When S on O's site next to Ti on Hf's site in monoclinic HfO2 in P21/c (charge +1, spin 1/2, on the O site with 3 Hf at a mean 2.08 Å, about C1 symmetry, nucleus: O with 2 Hf at 2.06 to 2.09 Å, 1 Ti at 2.19 Å and 1 S at 2.27 Å, 2.27 Å from the atom with the most spin) is calculated with r2SCAN on HSE06 geometries (remark: this charge is never the stable one), the ¹⁷O quadrupole coupling constant is -3.87 MHz and the site spin magnetisation (Voronoi-cell integration) is 0.302 electrons.
When Al-site Ga next to Al-site Ga in sapphire (alumina) (charge -1, spin 1/2, about C1 symmetry, nucleus: O with 2 Al at 1.79 to 1.86 Å and 2 Ga at 1.99 to 2.00 Å, 2.0 Å from the atom with the most spin) is calculated with DD-PBE0 on HSE06 geometries (remark: this charge is never the stable one; the sign means little, as η is near 1), the ¹⁷O quadrupole coupling constant is -1.99 MHz.
We ran PBEsol on HSE06 geometries on Zr-site Al next to the H interstitial in monoclinic zirconia (charge +1, spin 1/2, about C1 symmetry, nucleus: O with 1 Al at 1.98 Å and 3 Zr at 2.22 to 2.70 Å, 2.47 Å from the atom with the most spin) (remark: a lower, rearranged state exists; the sign means little, as η is near 1) and found that its ¹⁷O quadrupole coupling constant is -2.20 MHz.